compound; space group; case; method; remark; electron affinity [eV]
MgZnO2; P-4m2; (100) surface, 8.1 Å film; r2SCAN+D3(BJ)-ATM; -; 3.31
HfSn2GeO8; Cmmm; (100) surface, 9.9 Å film; LAK; -; 5.42
BiAsS3; Pnma; (001) surface, 13.0 Å film; PBEsol; -; 4.48
CdZn3O4; I-42m; (100) surface, 11.7 Å film; PBEsol; -; 6.10
(100) MgBa2S2I2 surface; I4/mmm, No. 139; t_film = 9.9 Å; WC; -; 2.28
Ba2Si; Pnma; (010) surface, 13.2 Å film; HSE06; -; 1.97
ZrSeTe; P21/m, No. 11; 2D sheet, layer number N = 1; r2SCAN+D3(BJ); -; 5.01
BeZnTe2; I-42d; (110) surface, 10.3 Å film; TM; -; 3.46
Sr2Sb2Te; I4/mmm; (101) surface, 4.2 Å film; r2SCAN+SOC; -; 2.78
Pt3Se4Te2; -; sheet; HSE06; doubtful; 3.81
Ga2Al2NP3; P3m1; (11-20) surface, 9.2 Å film; PBEsol+D3; -; 3.84
InSiS3; -; 2D sheet; HSE06; -; 4.02
(100) Al3PAs2 surface; C2, No. 5; t_film = 5.9 Å; optPBE-vdW; -; 5.13
(101) PbBaCl4 surface; P4/mmm, No. 123; t_film = 16.3 Å; HSE06; -; 3.44
(110) ordered Cs0.5Rb0.5BrF surface; I4mm, No. 107; t_film = 11.8 Å; MS0; -; 2.78
VNa2KSe4; -; (100)-oriented film, ~11 Å thick, indexed on the ordered crystal's axes, outermost Se replaced by S; PBEsol; -; 4.47